DD-PBE0 on HSE06 geometries run on cubic Y2O3 [Ia-3], Zr on Y's site next to interstitial H, charge -1, spin 1/2, on the Y site with 6 O at a mean 2.28 Å, about C1 symmetry, nucleus: Y with 6 O at 2.25 to 2.36 Å, 3.78 Å from the atom with the most spin (remark: hardly checked against measurements for such a metal; the isotropic part lacks core polarization) finished: isotropic HFCC of ⁸⁹Y = -2.62 MHz, A_dip(⁸⁹Y) (A∥ = A_iso + 2A_dip) = -1.38 MHz